Simulation summary

compound; system; functional; remark; result
anatase TiO2 with 4 Sb for Ti and 1 Ti vacancy in 12 formula units; lowest arrangement found, stress-free, space group P1, the ideal anatase cell's axes a ≤ b; DFT-LDA; not checked against measurements; "lattice constant a 3.817 Å; lattice constant b 3.832 Å; lattice constant c 9.584 Å; volume per formula unit 35.04 Å³; largest deviation of a cell angle from 90° 0.4 degrees"
amorphous In-Ga-Zn oxide (In:Ga:Zn = 2:1:2); "In atom (with a share of the trapped electrons; neighbours O at 2.03, 2.16 and 2.19 Å; nearest metal Zn at 2.69 Å; 1.64 Å from the defect) at an O vacancy with one H 3.5 Å away (charge -1; as H on metal; the missing O was bonded to 2 In and 1 Zn; the metals nearest to the vacant site are In at 1.6 Å, Zn at 1.7 Å, Zn at 1.8 Å, In at 3.6 Å and Zn at 4.0 Å)"; LAK on r2SCAN geometries; "such values missed their lab check, which had only other elements; a learned potential made the glass; metals trap two of the electrons, and in HSE06 such forms are almost never as stable as charge +1"; "quadrupole coupling C_Q of ¹¹⁵In -358 MHz; field-gradient asymmetry η 0.54"
4H-carborundum; Si_{C}–Ti_{Si}, 4H polytype, q = -1, S = 1/2, kk configuration on C and Si sites, near-Cs symmetry; HSE; -; "net spin on all the C atoms 0.16 electrons; net spin on all the Si atoms 0.19 electrons; net spin on all the Ti atoms 0.65 electrons"
a shorted capacitor of polar (Pca21) HfO2 (001) between Si-ended MoSi2(001) electrodes; 8 cation planes thick, tetragonal MoSi2 strained to fit the film, abrupt single-domain model, polarization counted from cubic fluorite, polarized from bottom to top, with one O moved from the film's outermost layer into the electrode at the top interface, one per 52 Å², neutral cell; PBEsol on r2SCAN+rVV10 geometries; the same calculation in r2SCAN+rVV10 missed its lab check; energy to move that O into the electrode 4.17 eV
In-adatom-stabilized clean InN(000-1)-(2×2) surface; "reaction N2H4(g) → NH2* + NH2* (dissociative adsorption; NH2 goes to the In adatom and NH2 to the N rest atom) at an adatom and the nearest rest atom (bare In and bare N), surface cell area 1.30 nm²"; r2SCAN+rVV10; -; "length of the new N-In bond in the product 2.06 Å; length of the new N-N bond in the product 1.48 Å"
N vacancy with added H and F near the interface of Si3N4 on Si(001); in the silicon, 0.1 Å away from interface 1; HSE; "one site in one model; not checked against measurements"; "binding energy (positive if bound) relative to a free H atom and a free F atom (charge +1 before and after) 8.76 eV; binding energy (positive if bound) relative to a free H atom and a free F atom (charge 0 before and after) 8.45 eV; binding energy (positive if bound) relative to a free H atom and a free F atom (charge -1 before and after) 7.98 eV; binding energy (positive if bound) relative to a free H atom and a free F atom (Fermi level at the VBM of Si) 8.76 eV; binding energy (positive if bound) relative to a free H atom and a free F atom (Fermi level at mid-gap of Si) 8.55 eV; binding energy (positive if bound) relative to a free H atom and a free F atom (Fermi level at the CBM of Si) 8.12 eV"
gaseous Mn(OH)(hfac); name: (hexafluoroacetylacetonato)(hydroxo)manganese; binary-encounter-Bethe (BEB) theory on Hartree-Fock orbitals with an ωB97M-V threshold; not checked against measurements; "peak total electron-impact ionization cross section 19.2 Å²; electron energy at the peak of the ionization cross section 113 eV"
pristine AlN(11-20); "reaction Ga(C2H5)3(g) → Ga(C2H5)2* + C2H5* (dissociative adsorption; Ga(C2H5)2 goes to the N atom and C2H5 to the Al atom) at two bonded surface atoms (bare Al and bare N), 1.07 nm² surface cell"; r2SCAN+rVV10; -; "zero-point correction to the activation barrier (from the adsorbed state) -0.05 eV; zero-point correction to the transition-state energy (relative to the separated reactants) -0.01 eV; zero-point correction to the adsorption energy before reaction 0.04 eV; zero-point correction to the reaction energy (from the separated reactants to the product) 0.00 eV"
gas-phase abstraction pathway from Al(C2H5)3 + Br to Al(C2H4)(C2H5)2 + HBr; -; ωB97X-D3(BJ); -; "activation entropy at 298 K and 1 bar (from separated reactants, doublet path) -140.6 J/(mol K); zero-point contribution to the activation enthalpy (from separated reactants, doublet path) -12.0 kJ/mol"
B4 zinc monoxide; Na_{Zn}–V_{O}, charge 0, spin 1/2, about Cs symmetry, nucleus: O with 4 Zn at 1.94 to 1.99 Å, 1.94 Å from the atom with the most spin, mean of 2 alike; DD-PBE0 on HSE06 geometries; this charge is never the stable one; "isotropic ¹⁷O hyperfine coupling a -21.6 MHz; axial ¹⁷O hyperfine coupling b (A∥ = a + 2b) -4.16 MHz; quadrupole coupling eQVzz/h of ¹⁷O -0.83 MHz; net spin on the atom (in its Voronoi cell) 0.027 electrons"
hydroxylated β-Ga2O3(010) at a terminal OH coverage of 5.8 nm⁻² and a bridging OH coverage of 5.8 nm⁻²; "O atom (in C4H10GaO3; bonded to H and O; donating an H bond to O) of the adsorbed product of the step O-GaEt2* + O3 → O-GaEt(CH2CH2-OOOH)* (earlier: GaEt3 binds at O-H and loses Et as C2H6), surface coverage 0.73 nm⁻²"; r2SCAN ΔSCF on r2SCAN+rVV10 geometries; "its lab check passed, but had no case like this; the product may have lower forms"; initial-state part of the O 1s shift (relative to the substrate's own line) 1.72 eV
SiICH3 on (010)-oriented ScSi with a mixed Sc/Si terminating layer (crystal axes chosen so that c < a < b); -; rev-vdW-DF2; some starts fell apart, so it may be short-lived; "shortest bond from adsorbate C to surface Sc 2.55 Å; shortest bond from adsorbate H to surface Sc 2.26 Å; shortest bond from adsorbate I to surface Sc 2.92 Å; longest C-H bond length within the adsorbate 1.12 Å; C-Si bond length within the adsorbate 1.95 Å; Si-I bond length within the adsorbate 2.72 Å"